According to HSE06, a Ga atom (bonded to 3 N at 1.83 to 1.87 Å; 2.3 Å from the defect's centre; 0.6 Å into the GaN from the interface at the Ga face (0001) of GaN) at an N vacancy (charge +3; 1.4 Å into the GaN from the interface at the Ga face (0001) of GaN) in a stack of Si3N4 on the polar faces of GaN (remark: one small model of the interface) has a q_Ga (IAO, ground state) of 0.87 e. According to HSE06, a Ga atom (bonded to 3 As at 2.38 to 2.44 Å; 3.2 Å from the defect's centre; 3.9 Å into the In0.5Ga0.5As from the interface) at an As vacancy (charge +1; 1.9 Å into the In0.5Ga0.5As from the interface) in a stack of Al2O3 on In0.5Ga0.5As(001) (cation-term.) (remark: one small model of the interface; the alloy is an ordered stand-in) has a q_Ga (IAO, ground state) of 0.24 e. According to HSE06, a Ga atom (bonded to 1 H at 1.88 Å and 4 N at 1.97 to 2.00 Å; bonded to the added H; 4.0 Å into the GaN from the interface at the N face (000-1) of GaN) at interstitial H (charge -1; 4.6 Å into the GaN from the interface at the N face (000-1) of GaN) in a stack of polar-oriented GaN with SiO2 overlayers (remark: one small model of the interface) has a q_Ga (IAO, ground state) of 0.84 e. According to HSE06, a Ga atom (bonded to 5 O at 1.83 to 2.17 Å; 6.5 Å into the amorphous InGaZnO4 from the interface) in a stack of a-SiO2 on a-InGaZnO4 (remark: one small model of the interface) has a q_Ga (IAO, ground state) of 1.08 e. At the HSE06 level, a Ga atom (bonded to 3 O at 1.75 to 1.83 Å and 1 F at 1.92 Å; bonded to the added F; 1.1 Å into the amorphous InGa3Zn2O8 from the interface) at an O vacancy with added F (charge +1; 0.8 Å into the amorphous InGa3Zn2O8 from the interface) in a stack of a-HfO2 on a-InGa3Zn2O8 (remark: one small model of the interface; includes a wider rearrangement of the stack) shows a q_Ga (IAO, ground state) of 1.10 e. According to HSE06, a Ga atom (bonded to 5 O at 1.89 to 2.18 Å; 4.7 Å into the amorphous InGaZnO4 from the interface) in a stack of a-HfO2 on a-InGaZnO4 (remark: one small model of the interface) has a q_Ga (IAO, ground state) of 1.03 e. According to HSE06, a Ga atom (bonded to 5 O at 1.94 to 2.06 Å; 0.7 Å into the amorphous Al2O3 from the interface) in a stack of amorphous Al2O3 on amorphous InGa3Zn2O8 (remark: one small model of the interface) has a q_Ga (IAO, ground state) of 1.15 e.